First-principles data

Au3 Ge2 (No. 63) was studied in DFT (r2SCAN), where its C_abs/V of a small sphere in water (400–700 nm) equals 12 μm²/μm³ and its C_abs/V of a small sphere in water (700–1350 nm) equals 2.5 μm²/μm³. SrCa12Ag6 (Im-3) was studied in DFT (r2SCAN), where its C_abs/V of a small sphere in water (400–700 nm) equals 61 μm²/μm³ and its C_abs/V of a small sphere in water (700–1350 nm) equals 5.0 μm²/μm³. Ag2 Zn3 (No. 166) was studied in DFT (r2SCAN), where its C_abs/V of a small sphere in water (400–700 nm) equals 10 μm²/μm³ and its C_abs/V of a small sphere in water (700–1350 nm) equals 1.5 μm²/μm³. Al1 Rh1 Y1 (No. 62) was studied in DFT (r2SCAN), where its C_abs/V of a small sphere in water (400–700 nm) equals 16 μm²/μm³ and its C_abs/V of a small sphere in water (700–1350 nm) equals 5.4 μm²/μm³. Within DFT (r2SCAN), ScHfFeCo (P4mm) is found to have a C_abs/V of a small sphere in water (400–700 nm) of 11 μm²/μm³ and a C_abs/V of a small sphere in water (700–1350 nm) of 4.6 μm²/μm³. Au2 Ca1 Ga1 In1 (No. 129) was studied in DFT (r2SCAN), where its C_abs/V of a small sphere in water (400–700 nm) equals 28 μm²/μm³ and its C_abs/V of a small sphere in water (700–1350 nm) equals 3.7 μm²/μm³. Sr3CaY3Se8 (R-3m) was studied in r²SCAN+rVV10, where its C_abs/V of a small sphere in water (400–700 nm) equals 0.80 μm²/μm³ and its C_abs/V of a small sphere in water (700–1350 nm) equals 3.7 μm²/μm³. pentacopper silicide (No. 65) was studied in DFT (r2SCAN), where its C_abs/V of a small sphere in water (400–700 nm) equals 25 μm²/μm³ and its C_abs/V of a small sphere in water (700–1350 nm) equals 1.7 μm²/μm³. Within r²SCAN+rVV10, Ag1 S4 Ta2 (No. 156) is found to have a C_abs/V of a small sphere in water (400–700 nm) of 5.9 μm²/μm³ and a C_abs/V of a small sphere in water (700–1350 nm) of 3.0 μm²/μm³. Within DFT (r2SCAN), Ca4RhZn (C2/c) is found to have a C_abs/V of a small sphere in water (400–700 nm) of 39 μm²/μm³ and a C_abs/V of a small sphere in water (700–1350 nm) of 6.0 μm²/μm³. La2MgIr3Al4 (P-4m2) was studied in DFT (r2SCAN), where its C_abs/V of a small sphere in water (400–700 nm) equals 17 μm²/μm³ and its C_abs/V of a small sphere in water (700–1350 nm) equals 6.1 μm²/μm³. Within DFT (r2SCAN), Mo1 Nb1 V1 W1 (No. 216) is found to have a C_abs/V of a small sphere in water (400–700 nm) of 11 μm²/μm³ and a C_abs/V of a small sphere in water (700–1350 nm) of 4.4 μm²/μm³.